Calculated properties

PET-OMAD-S (machine-learned potential) gives orthorhombic Nb4CN [Cmmm] a minimum optical phonon frequency ω_min at the Γ point (imaginary modes negative) of -224.9 1/cm.

r²SCAN predicts that rhombohedral Ga5PAs3Sb [R3m] (uniaxially strained by +0.75% along [11-20]) has a minimum optical phonon frequency ω_min at the Γ point (imaginary modes negative) of 41.04 1/cm.

PBEsol gives Cd2SnSiAs4 [I-42m] a minimum optical phonon frequency ω_min at the Γ point (imaginary modes negative) of 43.99 1/cm, a lattice thermal conductivity at 300 K, averaged over x, y and z of 5.039 W/(m K), a phonon thermal conductivity perpendicular to the c-axis at 300 K of 5.590 W/(m K), a κ_L,c(300 K) of 3.938 W/(m K) and an orientation-averaged phonon thermal conductivity at 300 K for isotopically pure material of 5.123 W/(m K).

PBEsol gives tetragonal La2NbAsO8 [I-4m2] (+2% (100) biaxial strain) a minimum optical phonon frequency ω_min at the Γ point (imaginary modes negative) of 94.83 1/cm, an ε_∞ (isotropic average) of 3.853 and a polarization-averaged long-wavelength refractive index of 1.963.

bond-order (force field) gives ZnTe [P6422] (+4.5% shear strain between [0001] and [1-100]) (remark: doubtful: it relaxed to a cell whose proportions differ from the given one's by over 8%) a minimum optical phonon frequency ω_min at the Γ point (imaginary modes negative) of 33.71 1/cm.

MACE-MPA-0 (machine-learned potential) predicts that tetragonal NbIr2Ga [I4/mmm] has a minimum optical phonon frequency ω_min at the Γ point (imaginary modes negative) of 84.89 1/cm.

PBEsol gives MgSm2Y [P4mm] a minimum optical phonon frequency ω_min at the Γ point (imaginary modes negative) of 69.12 1/cm.

r²SCAN gives monoclinic Al3PAsSb [Cm] (under 0.5 GPa pressure) a minimum optical phonon frequency ω_min at the Γ point (imaginary modes negative) of 83.80 1/cm, a lattice thermal conductivity at 300 K, averaged over x, y and z of 37.40 W/(m K) and an orientation-averaged phonon thermal conductivity at 300 K for isotopically pure material of 37.96 W/(m K).

PBEsol gives tetragonal Ir3InAl2 [P4/mmm] a minimum optical phonon frequency ω_min at the Γ point (imaginary modes negative) of 69.09 1/cm, a ρ_ab (phonon-limited, 300 K) of 5.014 μΩ-cm, a phonon resistivity ρ_ph parallel to c at T = 300 K of 5.694 μΩ-cm, an electron-phonon coupling constant λ of 0.175 and a mean free path l_e of conduction electrons at 300 K of 35.49 nm.

LDA gives CaLaRu2Sn2 [P4mm] a minimum optical phonon frequency ω_min at the Γ point (imaginary modes negative) of 79.87 1/cm.

PET-MAD-S 1.6 (machine-learned potential) predicts that tetragonal In4Sn2TeS [I-4] (with the lattice vectors of Ga4Sn2TeS) has a minimum optical phonon frequency ω_min at the Γ point (imaginary modes negative) of -39.92 1/cm.

PBEsol predicts that PtPd5GeSi2 [Amm2] has a minimum optical phonon frequency ω_min at the Γ point (imaginary modes negative) of 46.19 1/cm, an electron-phonon coupling constant λ of 0.307 and a mean free path l_e of conduction electrons at 300 K of 9.900 nm.

PBEsol gives hexagonal ReIn [P6/mmm] (with the lattice vectors of MnIn) a minimum optical phonon frequency ω_min at the Γ point (imaginary modes negative) of 60.98 1/cm.

r²SCAN gives rhombohedral CdHgBe5S7 [R3m] a minimum optical phonon frequency ω_min at the Γ point (imaginary modes negative) of 25.85 1/cm, an ε_∞ (isotropic average) of 5.556 and a polarization-averaged long-wavelength refractive index of 2.357.

r2SCAN+rVV10 predicts that orthorhombic WOF3 [Cmcm] (+1.6% (100) biaxial strain) has a minimum optical phonon frequency ω_min at the Γ point (imaginary modes negative) of 101.0 1/cm.

PBEsol gives monoclinic SrPbCdO2Br2 [Cm] (with the lattice vectors of BaPbCdO2Br2) a minimum optical phonon frequency ω_min at the Γ point (imaginary modes negative) of 47.45 1/cm.

r²SCAN predicts that monoclinic PdCu2 [C2/m] (under 8 GPa pressure) has a minimum optical phonon frequency ω_min at the Γ point (imaginary modes negative) of 115.5 1/cm.

PET-OMat-S (machine-learned potential) gives MnRhPtZn [F-43m] a minimum optical phonon frequency ω_min at the Γ point (imaginary modes negative) of 143.6 1/cm.

HSE06 predicts that cubic TiNiCuIn [F-43m] has a minimum optical phonon frequency ω_min at the Γ point (imaginary modes negative) of 135.0 1/cm.

LDA gives tetragonal Hg3SSe2 [I-4m2] a minimum optical phonon frequency ω_min at the Γ point (imaginary modes negative) of 20.09 1/cm.

PBEsol predicts that tetragonal YNi2GeP [I4mm] has a minimum optical phonon frequency ω_min at the Γ point (imaginary modes negative) of 113.8 1/cm, a ρ_ab (phonon-limited, 300 K) of 21.26 μΩ-cm, a phonon resistivity ρ_ph parallel to c at T = 300 K of 10.31 μΩ-cm, an electron-phonon coupling constant λ of 0.307 and a mean free path l_e of conduction electrons at 300 K of 8.489 nm.

optB88-vdW predicts that cubic VIr3 [Pm-3m] (uniaxially strained by -1.5% along [001]) has a minimum optical phonon frequency ω_min at the Γ point (imaginary modes negative) of 110.7 1/cm.

r²SCAN gives IrSnTe [P21/c] (-4.5% biaxial strain in the (001) plane) a minimum optical phonon frequency ω_min at the Γ point (imaginary modes negative) of 69.63 1/cm.

r²SCAN predicts that Ti6HfNb2In3 [Cmmm] has a minimum optical phonon frequency ω_min at the Γ point (imaginary modes negative) of 34.61 1/cm.